Simulation summary

formula	symmetry	functional	result
monoclinic KNaLi2Be4Sb3P	No. 8	PBEsol	mean interatomic distance between phosphorus and its 3 nearest neighbouring atoms 2.261 angstrom; mean interatomic distance between antimony and its 3 nearest neighbouring atoms 2.466 angstrom
Sn6As5P	Cm	r2SCAN+rVV10	mean interatomic distance between phosphorus and its 3 nearest neighbouring atoms 2.561 angstrom; mean interatomic distance between arsenic and its 3 nearest neighbouring atoms 2.652 angstrom
KNaLi2Be4Sb2P2	Cm	PBEsol	mean interatomic distance between phosphorus and its 3 nearest neighbouring atoms 2.191 angstrom; mean interatomic distance between antimony and its 3 nearest neighbouring atoms 2.428 angstrom